First-principles data

shorted MIM capacitor with a wurtzite Al0.67Sc0.33N(0001) dielectric and Mo(110) electrodes, 8 cation planes thick, ordered alloy with zigzag chains of the rarer cation, bcc Mo strained to fit the film, abrupt single-domain model, with 1/3 H added for each outermost cation at its top interface, polarized away from the top interface, at the interface that the polarization points away from
functional: r²SCAN+rVV10
remark: not checked against measurements
maximum height of the film's N atoms above its outermost cation plane: 0.89 Å